| Crystal | Symmetry | Method | Result |
|---|---|---|---|
| Ca2Pd3Zn | #166 | r2SCAN meta-GGA | worst-axis ρ0λ 21.2 ×10⁻¹⁶ Ω m² |
| Mg2Ag7Al2 | #44 | r2SCAN meta-GGA | worst-axis ρ0λ 28.1 ×10⁻¹⁶ Ω m² |
| Ti3Ga | #139 | r2SCAN meta-GGA | worst-axis ρ0λ 35.1 ×10⁻¹⁶ Ω m² |
| Cu5SeS2 | I4/mmm | r2SCAN+rVV10 | worst-axis ρ0λ 57.5 ×10⁻¹⁶ Ω m² |
| FeCoSi2 | P21 | r2SCAN meta-GGA | worst-axis ρ0λ 140 ×10⁻¹⁶ Ω m²; spin polarization of the current 56 % |
| Ta5Ru6Rh | Immm | r2SCAN meta-GGA | worst-axis ρ0λ 28.6 ×10⁻¹⁶ Ω m² |
| Zr6NiZn5 | #71 | r2SCAN meta-GGA | worst-axis ρ0λ 50.4 ×10⁻¹⁶ Ω m²; spin polarization of the current -4 % |
| LiCa2Pt4Ge3 | P-4m2 | r2SCAN meta-GGA | worst-axis ρ0λ 29.4 ×10⁻¹⁶ Ω m² |